First-principles data

* *RhCl(CO)2 → *Rh(CO)2 + *Cl on CH3*-precovered Rh(111), 6.0 CH3* nm⁻², 1.01 nm² cell: rev-vdW-DF2 (remark: the layer rearranges into a higher form than its reference, and a lower one may exist; the search may have missed a lower arrangement of the layer) Rh-Cl distance in the transition state (breaking bond) 2.87 Å, magnitude of the transition state's imaginary frequency (rigid slab) 47 cm-1, net Bader charge on the adsorbate in the transition state -0.57 e, zero-point correction to the forward barrier -0.02 eV
* reaction of adsorbed RhCl(PF3)2 with adsorbed SiI3 to form adsorbed Rh(PF3)2 and SiClI3 on silicon-terminated RhSi(011) (MnP-type structure with b < a < c): rev-vdW-DF2 (remark: a reactant or product has no intact minimum; further bonds break past the saddle) Rh-Cl distance in the transition state (breaking bond) 2.76 Å, Cl-Si distance in the transition state (forming bond) 2.61 Å, magnitude of the transition state's imaginary frequency (rigid slab) 107 cm-1, net Bader charge on the adsorbate in the transition state -0.98 e
* RhCl3(ads) → RhCl2(ads) + Cl(ads) on RhAl(110) with mixed Al/Rh termination: rev-vdW-DF2 (remark: it probably has a faster way to split) Rh-Cl distance in the transition state (breaking bond) 3.06 Å, magnitude of the transition state's imaginary frequency (rigid slab) 75 cm-1, net Bader charge on the adsorbate in the transition state -1.90 e, zero-point correction to the forward barrier -0.01 eV